Calculated properties

Compound & Space group & Method & Net moment [μB/atom] \\
\hline
TlMg5Cd3Se9 & P1 & HSEsol & 0.00 \\